Calculated properties

1. BeAl$_2$O$_4$ (space group Fd-3m), (100) face: r²SCAN (remark: may be polar) surface energy per unit area 2.70 J m-2
2. La2MgGeO6 (space group R-3): r²SCAN formation energy -3.12 eV per atom
3. Ca$_2$OSe (space group Pmmm): HSE06 calculated direct band gap 2.68 eV, calculated E$_g$ (with SOC) 2.64 eV
4. SrCaCu$_4$ (space group Immm): r²SCAN formation energy -0.04 eV per atom
5. Cu6PtO8 (space group C2/m): r²SCAN maximum local moment m$_{max}$ 0.55 Bohr magnetons, magnetic polarization J 0.00 T, energy advantage of parallel spin alignment over the best alternative arrangement -45 meV per magnetic atom
6. perovskite CdSnO$_3$: HSE06 net magnetic moment μ 0.00 μB per atom
7. ZnBeO$_2$ (space group P4$_1$2$_1$2): r²SCAN volume per atom 9.3 A^3/atom
8. Sr$_3$P$_2$O (space group P4/mbm): r2SCAN+rVV10 net magnetic moment μ 0.00 μB per atom
9. Nb$_2$SeS$_5$ (space group P-1): r2SCAN+rVV10 shear modulus μ 27 GPa, E-modulus 67 GPa
10. YBiS$_3$ (space group Pnma): r2SCAN+rVV10 shear modulus μ 31 GPa, E-modulus 80 GPa
11. Sc$_4$TeS$_5$ (space group C2/m), neutral $\mathrm{V_{Sc}}$, Sc-rich conditions: r²SCAN defect formation enthalpy ΔH$_f$ 6.04 eV
12. Tl4TiO4 (space group P42/n): r2SCAN+rVV10 mass density 8.15 g/cm^3, cohesive energy 4.41 eV per atom
13. WTcCo2B2 (space group Pmc21): r²SCAN volume per atom 9.9 A^3/atom
14. Ti$_6$Ru$_6$OsAl (space group R-3m), (11-20) face: r²SCAN electron work function 4.59 eV
15. WCoP (space group Pnma), (111) face, spin-restricted: r2SCAN+rVV10 surface energy per unit area 2.54 J m-2
16. Tl$_4$CaTe$_3$ (space group I4/mcm), start: r²SCAN: GW (G0W0@r2SCAN) calculated band gap E$_g$ 0.74 eV